Computed values

[PET-MAD-S 1.6+D3(BJ) (machine-learned potential)] Ga3AlO6 (Cm), -1.6% uniaxial strain along [010]: strain energy = 2.509 meV atom⁻¹, axial stress under uniaxial loading (tensile positive) = -5.030 GPa
[DFT-PBE] ordered Ge1.5Si1.5N4 (R3), under biaxial strain of -2.4% in the (0001) plane (remark: doubtful): strain energy = 20.47 meV atom⁻¹
[PET-OMat-S (machine-learned potential)] Fe2OF3 (Cmcm), under biaxial strain of +0.5% in the (001) plane (remark: not the ground state): strain energy = 0.289 meV atom⁻¹, mean in-plane stress (negative in compression) = 0.752 GPa
[PET-OMAD-S (machine-learned potential)] TiPtSe2Te2, ultrathin sheet, ε_xx = +4%, other strain components zero, x ∥ shortest lattice vector: strain energy = 9.067 meV atom⁻¹, uniaxial stress as force per unit width (positive for tension) = 1.984 N/m
[DFT-PBE] SnGeSi2O8 (P2/m), +2.4% biaxial strain in the (001) plane, other dimensions held: strain energy = 18.08 meV atom⁻¹, mean in-plane stress (negative in compression) = 12.37 GPa
[SevenNet-0 (machine-learned potential)] hexagonal InGaO3, uniaxial [0001] strain of +1.5%: strain energy = 1.455 meV atom⁻¹, axial stress under uniaxial loading (tensile positive) = 2.624 GPa
[PBE+U] ordered ZnSe0.5Te0.5 (P3m1), under biaxial strain of +3% in the (0001) plane: strain energy = 13.47 meV atom⁻¹, mean in-plane stress (negative in compression) = 2.743 GPa
[PET-OMAD-S (machine-learned potential)] PbCl2, sheet, +1% uniaxial strain along a shortest lattice vector: strain energy = 0.221 meV atom⁻¹, uniaxial stress as force per unit width (positive for tension) = 0.137 N/m
[MACE-MPA-0 (machine-learned potential)] ordered InTe0.5S0.5 (Fmmm), under biaxial strain of +0.5% in the (001) plane: strain energy = 0.248 meV atom⁻¹, mean in-plane stress (negative in compression) = 0.254 GPa
[DFT-PBE] ordered Sc0.25In0.25Al0.5N (P2/m), under biaxial strain of +1% in the (001) plane: strain energy = 3.042 meV atom⁻¹, mean in-plane stress (negative in compression) = 4.830 GPa
[PET-MAD-S 1.6 (machine-learned potential)] TlGaS2, ultrathin sheet, isotropic in-plane strain of +1%: strain energy = 1.500 meV atom⁻¹, avg. in-plane σ_2D (tension > 0) = 0.757 N/m
[rev-vdW-DF2] W3MoSe4Te4 (Pm), -1.2% uniaxial strain along [100]: strain energy = 1.571 meV atom⁻¹, axial stress under uniaxial loading (tensile positive) = -1.767 GPa